| Compound | Space group | Case | Method | Work function [eV] |
|---|---|---|---|---|
| GeSb2Te4 | R-3m | (10-11) surface, 7.3 Å film | DFT (PBEsol) | 4.57 |
| NiW | P4/mmm | (110) slab, 11.2 Å thick film | DFT (PBEsol) | 4.48 |
| PtNiGe$_{2}$ | Pmn2$_{1}$ | (100) slab, 7.2 Å thick film | DFT (PBEsol) | 4.77 |
| ScAu$_{2}$In | - | (110)-oriented film, ~7 Å thick, outermost Au replaced by Pd | AM05 | 3.66 |